Computed values

AlN (wurtzite), Sc content 33.3% of cation sites, (0001) film under +3% biaxial strain, one quasirandom Al32Sc16N48 supercell, lowest of the unconstrained polarization-reversal paths found, 48 f.u. reversed by DFT (LDA) (remark: not checked against measurements) → polarisation switching barrier 24.3 meV per formula unit
gaseous Sn(SH)3⁻, singlet, anion of: tris(sulfanyl)tin by ωB97X-D3(BJ) → distance between the central Sn atom and a coordinating S atom 2.517 angstrom, smallest ∠(S–Sn–S) 91 °, widest S–Sn–S angle 100 °